First-principles data

* ordered CdTe₀.₅S₀.₅ (R3m): r2SCAN+rVV10 volume 29.6 Å³/atom
* Sc₄Ru₃Ir (I4/mmm): r²SCAN electrons per atom (filled shells, Sc 3d) 1.8, band centre from the Fermi level (filled shells, Sc 3d) -1.96 eV, electrons per atom (filled shells, Ru 4d) 7.6, band centre from the Fermi level (filled shells, Ru 4d) -1.65 eV, electrons per atom (filled shells, Ir 5d) 8.1, band centre from the Fermi level (filled shells, Ir 5d) -2.56 eV
* KSn₂Br₅ (I4/mcm): r2SCAN+rVV10 field gradient Vzz (K) 0.39 ×10²¹ V/m², field gradient's asymmetry (K) 0.00, quadrupole coupling size (K) 0.564 MHz, highest NQR line (K) 0.282 MHz, field gradient Vzz (Sn) 12.1 ×10²¹ V/m², field gradient's asymmetry (Sn) 0.67
* Ba₂MgMo₄O₁₀(SeO₃)₄ (P1): r2SCAN+U calculated band gap 1.91 eV
* NiAgIn (Cmcm): r²SCAN width of hyperbolic range 0.00 eV, mean interband ε2 from 800 to 2500 nm 15
* Co₂MoSi (P4/mmm): r²SCAN quadrupole coupling size (Mo) 0.127 MHz, highest NQR line (Mo) 0.038 MHz, field gradient Vzz (Si) -1.17 ×10²¹ V/m², field gradient's asymmetry (Si) 0.00
* Sc₂ZrSnB (P4/mmm): r²SCAN electrons per atom (filled shells, Sc 3d) 1.8, band centre from the Fermi level (filled shells, Sc 3d) -1.92 eV, electrons per atom (filled shells, Zr 4d) 3.0, band centre from the Fermi level (filled shells, Zr 4d) -2.13 eV, electrons per atom (filled shells, Sn 5s) 1.4, band centre from the Fermi level (filled shells, Sn 5s) -7.76 eV
* Sn₆SeS₅ (C2/m): r2SCAN+rVV10 density 5.37 g/cm³
* C18H16CuNa2O16 (P-1): r2SCAN+rVV10 mean field temperature 0.20 K, Curie Weiss temperature 0.20 K, magnon bandwidth 0.21 meV
* Fe₅Co₂ (I4/mmm): r²SCAN states at the Fermi level 0.42 per eV per atom
* CaY₂ScAs₄ (P2/m): r²SCAN interband ε2 (3 eV) 6.4, interband ε2 (5 eV) 6.6
* Ag₃Sn (I4/mmm): r²SCAN unscreened plasma energy of free electrons 7.02 eV, least unscreened plasma energy over polarisations 6.57 eV, lowest plasmon 9.10 eV, plasmonic quality −ε1/ε2 at 633 nm 0.64, sunlight absorbed by an opaque piece 26 %, daylight through a 10 nm film 23 %